DFT results

- monoclinic In3AlN3P in Cm, No. 8: MS-B86bl volume 16.5 Å³ per atom